First-principles data

Q: What does HSE give for diffusion of interstitial iron in rhombohedral lanthanum aluminum oxide (path: the lowest for long-range travel along one line, charge +3) (remark: rough, as the host's stress is far from linear; a rival form or path lies close; the supercell may bias an open shell's anisotropy; not checked against measurements)?
A: The slope of the migration barrier with tensile biaxial strain in the (001) plane is -228 meV/%, the slope of the migration barrier with tensile strain under uniaxial stress along [100] (minimum over orientations) is -312 meV/% and the slope of the migration barrier with tensile strain under uniaxial stress along [100] (maximum over orientations) is 146 meV/%.

Task: estimate the RPBE on rescaled r2SCAN geometries result for a sulfur interstitial (Sᵢ) in VSi₂ (vanadium disilicide) (space group P6₂22) (P_S₂ = 1 bar, solid solution only, compounds not considered) (remark: not checked against measurements).
Answer: log10 of the solubility in S atoms per host atom (100 °C) -71.3, log10 of the solubility in S atoms per host atom (400 °C) -42.0 and log10 of the solubility in S atoms per host atom (800 °C) -28.3

Task: estimate the rev-vdW-DF2 result for Ru(acac)2(CO)2 adsorbed on Ru(0001) precovered with 12.6 Si per nm² (1.59 nm² cell, acac: acetylacetonate) (remark: the surface itself rearranges; an adsorbed state may be short-lived; the layer has a lower arrangement that the search missed; the search may have missed a lower arrangement of the layer).
Answer: shortest bond from adsorbate C to surface Si 1.95 Å and shortest bond from adsorbate O to surface Si 1.71 Å

Task: estimate the HSE06 at r2SCAN's lattice result for an oxygen–oxygen defect pair (O_N–O_N) in wurtzite aluminium nitride (space group P6₃mc) (q = 0, point group C1).
Answer: mean distance from O to 3 Al neighbours (for the defect's O with the shorter distance to its nearest Al) 1.811 Å and mean distance from O to 3 Al neighbours (for the defect's O with the longer distance to its nearest Al) 1.853 Å

Task: estimate the r2SCAN+rVV10//rev-vdW-DF2 result for the reaction Mo(HN(CH3)2)(N(CH3)2)3N* → Mo(N(CH3)2)3N* + HN(CH3)2* on Mo/N-terminated β-Mo2N(001) (remark: this method puts whole depositions too far uphill).
Answer: reaction energy (each species adsorbed separately) -1.40 eV

Q: What does HSE give for a Si dangling bond (backed by two Si and one Ge, a centre of the Pb family) near the interface of SiO₂/Si₀.₅Ge₀.₅(001) interface with the Si₀.₅Ge₀.₅ strained to Si (0.9 Å into the Si0.5Ge0.5 from interface 1, total charge 0, reaction: Si-H → bare Si + H in a nearby bond) (remark: one path at one site in one model; more than one step, with one saddle converged; this method missed its lab check)?
A: The forward barrier is 2.57 eV.

Q: What does r²SCAN give for RuSi (space group Pm-3m) (under a constant hydrostatic tension of 2 GPa, in tension along [111], other stresses relaxed, stress and strain counted from the hydrostatic state) (remark: past the first instability in r2SCAN)?
A: The transverse strain (perpendicular to the load and to [1-10], at 7.5% tensile strain) is -2.2 %, the transverse strain (perpendicular to the load and to [1-10], at 10% tensile strain) is -2.9 %, the transverse strain (perpendicular to the load and to [1-10], at 12.5% tensile strain) is -3.4 %, the transverse strain (perpendicular to the load and to [1-10], at 15% tensile strain) is -4.0 %, the transverse strain (perpendicular to the load and to [1-10], at 17.5% tensile strain) is -4.6 % and the transverse strain (perpendicular to the load and to [1-10], at 20% tensile strain) is -5.1 %.

Task: estimate the RPBE//rev-vdW-DF2 result for H elimination from adsorbed SiH₂I₂ to adsorbed SiHI₂ on Si-terminated IrSi(011) (lattice axes b < a < c) carrying 7.6 preadsorbed Si/nm² (A = 1.57 nm²).
Answer: reverse activation barrier from the separately adsorbed products 1.96 eV and energy of the transition state relative to the gas-phase reactant 0.55 eV